Computed values

- Si(100)-(2×1), with one OH and one H on each dimer, and every OH on the same side of the row, reaction O-H* + SiCl4 → O-SiCl3* + HCl (first ligand exchange), 1.18 nm² cell: transition-state theory on HSE06-D3(BJ)//r2SCAN+rVV10 with a CCSD(T) cluster correction (remark: r2SCAN+rVV10 missed its lab check on barriers) log10(k/s⁻¹) from the adsorbed state at 300 °C 6.2, log10(k/s⁻¹) from the adsorbed state at 400 °C 7.0
- amorphous SiO2 surface bearing 4.1 OH groups per nm², reaction O-H* + SiH3(NSi2H6) → O-SiH2(NSi2H6)* + H2 (first ligand exchange), 1.45 nm² cell: transition-state theory on HSE06-D3(BJ)//r2SCAN+rVV10 (remark: r2SCAN+rVV10 missed its lab check on barriers; one patch of a glass that a learned potential made) log10(k/s⁻¹) from the adsorbed state at 300 °C -1.3, log10(k/s⁻¹) from the adsorbed state at 400 °C 0.6
- otherwise H-covered Si(001)-2×1, reaction PH3(g) → PH2* + H* (dissociative adsorption) at the two atoms of one dimer (bare Ge and bare Ge), 2.36 nm² cell: transition-state theory on HSE06-D3(BJ)//r2SCAN+rVV10 (remark: r2SCAN+rVV10 missed its lab check on barriers) log10(k/s⁻¹) from the adsorbed state at 800 °C 8.7, log10(k/s⁻¹) from the adsorbed state at 1000 °C 9.3